When orthorhombic VP$_{3}$ (Pnma) (treated as non-magnetic) is calculated with DFT (r2SCAN), the ΔE$_{f}$ is -0.37 eV atom⁻¹. When NbMoO5(OH) (P1) is calculated with DFT (r2SCAN), the magnetization M is 0.00 μ_B/atom. When BaAuPb (P-6m2) is calculated with DFT (LDA), the magnetization M is 0.00 μ_B/atom. When rhombohedral perchloroethane (R$\bar{3}$) is calculated with optB86b-vdW, the magnetization M is 0.00 μ_B/atom. When orthorhombic Swarts reagent (Ama2) is calculated with the Bethe-Salpeter equation (on r²SCAN's bands), the S$_{1}$ exciton binding energy (BSE) is 1.465 eV, the energy separation from S$_{1}$ to the first bright excitonic state is 0.000 meV, the total oscillator strength of the first bright excitonic transition is 9.23 per nm³, the f$_{osc}$ (first bright exciton, optimal polarization) is 27.7 per nm³ and the ΔE$_{ST}$ is 1101.8 meV. When tetragonal Mg$_{2}$SiTe$_{4}$ (I$\bar{4}$) is calculated with G0W0 with spin-orbit coupling, the calculated E$_{gap}$ is 2.46 eV. When HoPd5Ge3 (Amm2) is calculated with PBEsol, Reuss's bound at 300 K, the Reuss-averaged bulk modulus at 300 K (PBEsol) is 143.5 GPa. When monoclinic Sm$_{2}$VO$_{4}$(PO$_{4}$) (Pc) is calculated with DFT (r2SCAN), the incompressibility is 124 GPa.